First-principles data

HSEsol run on (110)-oriented monoclinic Br2 I2 In2 Sn1 surface (space group C2/m), thickness t = 12.4 Å finished: ionization energy = 5.9 eV
sX-LDA run on tetragonal Ag1 Hg1 Rb1 Se2 (space group I-4m2) finished: calculated electronic band gap = 0.8 eV
GGA-PBEsol run on hexagonal Cu2 Ni7 (space group P-62m), neutral point defect Ni_Cu, 27-atom supercell finished: electronic density of states near the Fermi level (within about 0.4 eV) = 1.519 states/eV per atom, electron spin polarization in an energy window around E_F = -59.10 %, total spin moment per cell = 12.1 μ_B, highest spin magnetic moment among all atomic sites = 0.690 μ_B
GGA-PBEsol run on cubic Bi1 K4 O12 Ta3 (space group Im-3m) (remark: doubtful) finished: directionally averaged hole effective mass (harmonic mean) = 1.450 m_e